monoclinic indium gallium aluminum antimonide In4Ga3AlSb8 (Cm, No. 8), Cd atom occupying a Ga lattice site (Cd_Ga) (site 2 of 3), site fraction 1/6 by DFT-LDA (remark: doubtful: it includes the strain energy of another functional's geometry) -> substitution energy E_sub 0.48 eV
Ba4Zn4N (I4/mmm), K substituting for Ba, 1 in 16 by hybrid DFT (HSE06) -> average DOS within approximately ±0.4 eV of the Fermi level 0.622 states/eV per atom
tetragonal lanthanum titanium iridium germanide La2TiIr4Ge3 (P-4m2, No. 115), neutral La self-interstitial (La_i), cell size N_atoms = 30 by r2SCAN+SOC (remark: doubtful: the average over energy may be far from the value at the Fermi level itself, and can even change the other way) -> average DOS within approximately ±0.4 eV of the Fermi level 0.529 states/eV per atom
tetragonal hafnium zirconium tantalum silicide HfZrTa2Si2 (I4mm, No. 107), (1 0 0) facet, 9.5 Å thick by DFT (r2SCAN) -> E_vac − EF 4.04 eV
cubic HfAu2Zn intermetallic (Fm-3m, No. 225) by r2SCAN+SOC -> computed band gap 0.00 eV
hexagonal Ti4SnC2Se (P-6m2, No. 187), Hf atom occupying a Ti lattice site (Hf_Ti) (site 1 of 2), site fraction 1/16 by DFT (PBEsol) -> average DOS within approximately ±0.4 eV of the Fermi level 0.415 states/eV per atom
Sc4NiIn3 (P4/mmm), neutral Sc-on-In antisite (site 2 of 2), 32-atom cell, from the pure elements by DFT (r2SCAN) -> formation enthalpy 0.96 eV
monoclinic MnPt2Cu6 intermetallic (C2/m, No. 12), (1 0 0) facet, 10.5 Å thick by DFT (r2SCAN) (remark: not the ground state) -> surface energy γ 1.87 J m⁻²
rhombohedral tantalum cobalt nickel silicide TaCoNiSi3 (R3m, No. 160) by DFT-LDA -> average DOS within approximately ±0.4 eV of the Fermi level 0.261 states/eV per atom
rhombohedral iridium oxide IrO3 (R-3c, No. 167), (11-20) facet, 4.8 Å thick by DFT (r2SCAN) -> E_vac − EF 7.01 eV
tetragonal ScFe2Pt9 intermetallic (P4/mmm, No. 123), neutral Pt monovacancy (V_Pt) (site 1 of 4), 24-atom cell, μi = μi(pure element) by DFT (r2SCAN) (remark: not the ground state) -> formation enthalpy 1.99 eV
triclinic tantalum niobium titanium carbide Ta3Nb2TiC6 (P1, No. 1), neutral Ti-on-Nb antisite defect (Ti_Nb) (site 1 of 2), 24-atom cell, μi = μi(pure element) by DFT (r2SCAN) -> formation enthalpy -0.90 eV
Ca3AuIn3Ge2 (P31m), neutral H interstitial, 27-atom cell by SCAN+rVV10 -> average DOS within approximately ±0.4 eV of the Fermi level 0.215 states/eV per atom
trigonal SrH12O6Cl2 (P321, No. 150), Br atom occupying a Cl lattice site (Br_Cl), site fraction 1/4 by vdW-DF-cx -> computed largest energy gap near the Fermi level 4.749 eV, computed highest occupied to lowest unoccupied eigenvalue gap 4.749 eV
rhombohedral Ni3AuBi8 intermetallic (R-3, No. 148), (0001) facet, 3.7 Å thick by WC (remark: doubtful) -> average DOS within approximately ±0.2 eV of the Fermi level 0.535 states/eV per atom
tetragonal gold aluminum telluride AuAlTe2 (I-42d, No. 122) by DFT (PBEsol) -> elastic stiffness constant C44 26.93 GPa, Poisson's ratio (Voigt–Reuss–Hill average) 0.344, longitudinal acoustic velocity (polycrystalline average) 3.519 km/s, transverse wave speed cT in a polycrystalline solid 1.717 km/s, Debye temperature derived from elastic moduli 185.9 K
orthorhombic scandium titanium nitride ScTi2N3 (Immm, No. 71), (0 1 0) facet, 8.6 Å thick by DFT (PBEsol) -> surface energy γ 1.38 J m⁻²
monoclinic potassium scandium titanium oxide KScTi2O6 (C2/c, No. 15), (0 0 1) facet, 5.9 Å thick by EV93 -> computed smallest direct gap 3.727 eV
cubic HfZrMoIr intermetallic (F-43m, No. 216) by DFT (r2SCAN) -> mean atomic volume 17.7 Å³/atom
Ta3NbMn2 intermetallic, (110) thin film, t_film ≈ 9 Å, surface ∥ parent {110}_cubic by r2SCAN-L -> E_vac − EF 4.49 eV
LaNi2O4 (I41/a) by DFT (PBEsol) -> average DOS within approximately ±0.4 eV of the Fermi level 0.611 states/eV per atom, spin polarization ratio near the Fermi energy -50.62 %, largest on-site spin moment 0.399 μ_B
trigonal MgZn3Se3Te (P3m1, No. 156) by HISS -> computed smallest direct gap 1.859 eV, harmonic average of the effective mass of holes over crystal directions 0.337 mₑ
rhombohedral iridium nickel boride Ir3NiB3 (R-3, No. 148), Se atom occupying a B lattice site (Se_B), doped with 8.33% selenium by BEEF-vdW -> average DOS within approximately ±0.4 eV of the Fermi level 0.432 states/eV per atom
cubic Mg2SiO4 (Fd-3m, No. 227), Pb atom occupying a Mg lattice site (Pb_Mg), site fraction 1/8 by r2SCAN+rVV10+SOC (remark: doubtful: it includes the strain energy of another functional's geometry) -> substitution energy E_sub 7.47 eV
hexagonal tungsten molybdenum vanadium sulfide WMo2VS8 (P-6m2, No. 187) by r2SCAN+D3(BJ) -> length of lattice vector a 3.168 Å, lattice constant c 24.53 Å
TiNb2Ge2 (P4/mbm) by PBEsol+DMFT -> maximum long-time d-shell magnetic moment in the paramagnetic phase 0.062 μ_B, maximum instantaneous local moment of a d shell 1.731 μ_B, quasiparticle mass enhancement factor m*/mb 1.133
CuPS (Pnma) by DFT (PBEsol) -> mean atomic volume 16.9 Å³/atom
triclinic NaYP2S6 (P-1, No. 2), neutral P-on-S antisite defect (P_S) (site 5 of 6), 40-atom cell, μi = μi(pure element) by DFT (r2SCAN) -> formation enthalpy 2.26 eV
monoclinic cobalt manganese sulfide CoMnS3 (P2_1/m, No. 11), (1 0 0) facet, 11.3 Å thick by DFT (PBEsol) -> average DOS within approximately ±0.2 eV of the Fermi level 0.550 states/eV per atom, spin polarization ratio near the Fermi energy 6.33 %, largest on-site spin moment 2.617 μ_B
trigonal barium vanadium ruthenium oxide BaVRuO6 (P312, No. 149), (11-20) facet, 5.1 Å thick by DFT (r2SCAN) (remark: not the ground state) -> valence band maximum below the vacuum level 5.98 eV
tungsten telluride WTe2, nanosheet by hybrid DFT (HSE06) -> computed largest energy gap near the Fermi level 1.508 eV, computed highest occupied to lowest unoccupied eigenvalue gap 1.508 eV
LaTa3O9 (Pnma), neutral La interstitial, 52-atom cell by AM05 -> computed largest energy gap near the Fermi level 2.568 eV, computed highest occupied to lowest unoccupied eigenvalue gap 0.000 eV [lab value: undoped LaTa3O9 (perovskite): band gap 3.87 eV]